DFT results

- NbMo3Se4Te4 (P3m1), substitutional vanadium on the Mo site (next to 6 Se), 1 out of 9: DFT-r2SCAN electronic density of states near the Fermi level (within about 0.4 eV) 0.418 states/eV per atom
- TaPt6Ga (P4/mmm), neutral Ta vacancy, 32-atom cell: DFT-HSE06 electronic density of states near the Fermi level (within about 0.4 eV) 0.430 states/eV per atom
- L12 CrPt3 (Pm-3m), Pd substituting for Cr, 12.5% Pd: r2SCAN+rVV10 electronic density of states near the Fermi level (within about 0.4 eV) 1.126 states/eV per atom, spin polarization around the Fermi energy 41.04 %, net spin magnetic moment per cell 20.03 Bohr magnetons, max. atomic spin moment ms 3.156 Bohr magnetons
- Y8GaSe4S3 (R-3m), I substituting for Se (site 2 of 2), 1 in 8: DFT-PBEsol electronic density of states near the Fermi level (within about 0.4 eV) 0.378 states/eV per atom
- La3Pd2CuAl3 (P31m): TASK electronic density of states near the Fermi level (within about 0.4 eV) 0.444 states/eV per atom
- PdNi2Si2 (P4/mbm), neutral Pd-on-Ni antisite, 30-atom cell: HISS electronic density of states near the Fermi level (within about 0.4 eV) 0.105 states/eV per atom
- In5As2Sb3 (C2/m): DFT-HSE06 electronic density of states near the Fermi level (within about 0.4 eV) 0.416 states/eV per atom
- Cu8GaAl2 (P-1): DFT-PBEsol electronic density of states near the Fermi level (within about 0.4 eV) 0.264 states/eV per atom
- Sc6Si2C (Fm-3m), substitutional Zr on the Sc site, 1 out of 24: DFT-PBEsol electronic density of states near the Fermi level (within about 0.4 eV) 0.885 states/eV per atom
- calcium titanium oxide (CaTi2O4) (Cmcm), substitutional Sb on the Ti site, 1 out of 12: DFT-r2SCAN electronic density of states near the Fermi level (within about 0.4 eV) 0.383 states/eV per atom
- AgAl intermetallic (P3m1), substitutional Zn on the Al site (site 1 of 3), dopant: Zn, 3.7%: DFT-PBEsol electronic density of states near the Fermi level (within about 0.4 eV) 0.298 states/eV per atom
- Sc2Zr6SO (Fm-3m): DFT-PBEsol electronic density of states near the Fermi level (within about 0.4 eV) 0.812 states/eV per atom, G_Hill 57.38 GPa, Young's modulus (Voigt–Reuss–Hill average) 148.0 GPa, maximum zone-centre vibrational frequency of the computational cell 525.4 cm-1, mixing energy relative to ScZr3O and ScZr3S in the Pm-3m structure -50.12 meV/atom, Poisson's ratio (Hill) 0.289
- Y2ScGa2 intermetallic (P4/mbm), neutral Ga vacancy, simulation box of 30 atoms: r2SCAN-L electronic density of states near the Fermi level (within about 0.4 eV) 0.914 states/eV per atom
- CoNi2CuAl4 (P4mm): DFT-PBEsol electronic density of states near the Fermi level (within about 0.4 eV) 0.378 states/eV per atom, spin polarization around the Fermi energy 4.38 %, max. atomic spin moment ms 0.450 Bohr magnetons
- Sr2IrZn intermetallic (R3m): DFT-PBEsol electronic density of states near the Fermi level (within about 0.4 eV) 0.583 states/eV per atom
- L12 MnNi3: DFT (LDA) electronic density of states near the Fermi level (within about 0.4 eV) 1.292 states/eV per atom, spin polarization around the Fermi energy 23.97 %, max. atomic spin moment ms 2.932 Bohr magnetons [experiment: ordered moment = 3.2 μB (for Mn, ordered alloy)]